crystal & system & method & remark & ⁶⁷Zn NMR quadrupolar coupling parameter C_Q [MHz] \\
\hline
low-density amorphous InGaZnO4 (5.53 g/cm³) & Zn atom (bonded to 4 O; 3.30 Å from the defect) at an O vacancy holding two H (charge 0; as two H on metals; the missing O was bonded to 2 In and 2 Zn; nearest metals In at 2.0 Å, Zn at 2.2 Å, In at 2.3 Å, Zn at 2.5 Å and Zn at 3.5 Å) & LAK on r2SCAN geometries & such values missed their lab check; a learned potential made the glass & -10.9 \\